When GeSSe (P3m1, No. 156) (-2% strain applied along the [11-20] axis) is calculated with DFT (LDA), the N(E) within ~0.2 eV of E_F is 0.205 states/eV per atom, the strain energy is 2.790 meV per atom and the uniaxial stress (tension positive) is -2.330 GPa.

We ran optB88-vdW on 1T-PdSe2 (P-3m1, No. 164) and found that its N(E) within ~0.2 eV of E_F is 0.436 states/eV per atom and its mean Fermi speed is 5.247 10⁵ m/s.

When Sn2GeSi7 (R3m, No. 160) is calculated with rev-vdW-DF2, the N(E) within ~0.2 eV of E_F is 0.058 states/eV per atom.

When PdPb2 (I4/mcm, No. 140) (+3% strain applied along the [001] axis) is calculated with DFT-r2SCAN, the N(E) within ~0.2 eV of E_F is 0.504 states/eV per atom.

When GePb3C3Sn (Pmm2, No. 25) (-2.25% strain applied along the [100] axis) is calculated with DFT-PBEsol, the N(E) within ~0.2 eV of E_F is 0.198 states/eV per atom.

When HfN (P6_3/mmc, No. 194) is calculated with DFT-r2SCAN, the N(E) within ~0.2 eV of E_F is 0.235 states/eV per atom.

We ran DFT-PBEsol on CaF2-type CoSi2 ((001) in-plane biaxial strain of +3%) and found that its N(E) within ~0.2 eV of E_F is 0.360 states/eV per atom, its mean Fermi speed is 7.081 10⁵ m/s, its strain energy is 15.99 meV per atom and its avg. in-plane stress (+ = tension) is 6.876 GPa.

We ran DFT-r2SCAN on beta-PtAl and found that its N(E) within ~0.2 eV of E_F is 0.306 states/eV per atom and its mean Fermi speed is 10.83 10⁵ m/s.

When ZnGeN2 (Ima2) is calculated with DFT (LDA), the N(E) within ~0.2 eV of E_F is 0.034 states/eV per atom.

We ran rVV10 on In2B3N3As2 (R3m, No. 160) (pressurized to 1.5 GPa) (remark: doubtful) and found that its N(E) within ~0.2 eV of E_F is 0.173 states/eV per atom.

We ran vdW-DF-cx on MoVC2 (Pmma, No. 51) (+1.5% biaxial strain parallel to (010), zero out-of-plane strain) and found that its N(E) within ~0.2 eV of E_F is 0.627 states/eV per atom.

We ran DFT-r2SCAN on Pt2GeSi (Pmc2_1, No. 26) ((001) in-plane biaxial strain of +1.5%) and found that its N(E) within ~0.2 eV of E_F is 0.236 states/eV per atom, its strain energy is 5.123 meV per atom and its avg. in-plane stress (+ = tension) is 3.413 GPa.